At the HSE06 on r2SCAN geometries level, undissociated screw dislocation with interstitial Ti at its core, in silicon (space group Fd-3m, cubic) (Burgers vector 1/2⟨110⟩, line along ⟨110⟩, core structure: glide set, reconstructed with a double period, one defect per 15.4 Å of line) (remark: the same calculation in r2SCAN missed its lab check) shows a defect–dislocation interaction energy at defect charge q = +1, with attraction counted as positive of 0.43 eV and a defect–dislocation interaction energy at defect charge q = 0, with attraction counted as positive of 0.91 eV.